formula, space group, system, functional, mean electron effective mass [electron masses]
O6 Sn1 Sr2 Zr1, No. 87, -, DFT-PBEsol, 0.51
Ge2 Hf1 O8 Ti1, No. 12, -, DFT-r2SCAN, 0.55
ordered Mg0.5Zn0.5O, No. 123, uniaxial [100] strain of -1%, DFT (LDA), 0.26
ordered GaP0.5As0.5, No. 156, +1.5% [11-20]/[1-100] shear strain, DFT-PBEsol, 0.15